Simulation summary

We ran SCAN on Pb2ZrTiO6 (space group Pmm2, orthorhombic) (-0.75% (001) biaxial strain) (remark: doubtful) and found that its harmonic mean of the directional hole effective masses is 0.530 m0.

When a 2D form of Sn2Ge2Se5S3 (biaxial in-plane strain ε = +2.4%) is calculated with GLLB-SC, the harmonic mean of the directional hole effective masses is 0.439 m0.